Calculated properties

optB86b-vdW predicts that a heterostructure of monolayer HfSe2 on polar monolayer CuBiP2Se6 (√3×√3 on 1×1 cells, rotated by 30°, the polar layer strained to fit, the polar layer's dipole away from HfSe2, which lies on its side without the Cu) (remark: not checked against measurements) has a valence-band offset ΔEv (HfSe2 minus polar layer) of 0.301 eV, an Ev of HfSe2 (vacuum level below the polar layer set to zero) of -5.219 eV, an energy of the HfSe2 conduction band minimum minus that of the polar layer of -0.481 eV and a conduction band minimum of HfSe2 relative to the vacuum level below the polar layer of -4.703 eV.